Simulation summary

We ran optB88-vdW on TaMo6 (R-3m) (+2% biaxial strain in the (0001) plane) and found that its cell volume per atom is 16.4 Å3/atom.

We ran rVV10 on Na2CdSTe (P3m1, #156) and found that its cell volume per atom is 26.7 Å3/atom.

When VMo6 (R-3m, #166) is calculated with N12, the cell volume per atom is 15.1 Å3/atom.

We ran PET-OMat-S (machine-learned potential) on Ni3AgN (Pm-3m, #221) (-1.5% biaxial strain in the (001) plane) and found that its cell volume per atom is 11.0 Å3/atom.